Calculated properties

r²SCAN run on CoIrNi4Cu2 [I4/mmm] finished: volume per atom = 11.3 Å³/atom
GGA-PBEsol run on Rh5WMo2 [Amm2, no. 38] finished: bulk modulus = 306 GPa
GAM run on Zn2Au4HfMg [P4/mmm, no. 123] finished: volume per atom = 18.1 Å³/atom
GGA-PBEsol run on PbSrS2 [P4/mmm, no. 123] finished: orientationally averaged effective hole mass (harmonic average) = 0.131 m₀, isotropic shear modulus μ (Hill approximation) = 31.34 GPa, E_Hill = 79.48 GPa, Poisson's ratio (Voigt–Reuss–Hill average) = 0.268, isotropic aggregate V_P = 4.158 km s⁻¹
GGA-PBEsol run on Nb2Ta [Cmcm, no. 63] finished: average DOS within approximately ±0.2 eV of the Fermi level = 1.465 states/eV per atom
r²SCANh run on ordered CaS0.5Se0.5 [R-3m, no. 166], +1.5% biaxial strain in the (0001) plane, other dimensions held finished: calculated E_gap = 3.28 eV
MACE-MPA-0 (machine-learned potential) run on ordered In0.5Al0.5P0.25Sb0.75 [Pmm2, no. 25] finished: bulk modulus = 51 GPa
HSE run on BeZn3Te4 [P-43m] finished: volume per atom = 27.2 Å³/atom